Computed values

[r2SCAN+rVV10] SiO2 (amorphous, surface OH: 4.1 nm⁻²), band of the bend of OH bonded to Hf and Si (one mode per cell) at the reacting site before the step O-H* + O-HfBr3* → (O)2HfBr2* + HBr (earlier: HfBr4 binds at O-H and loses Br as HBr), 1.5 nm² cell (remark: such values missed their lab check in r2SCAN+rVV10; one small patch, and a learned potential made the glass): harmonic wavenumber = 1205 cm-1, harmonic wavenumber with D in place of H = 926 cm-1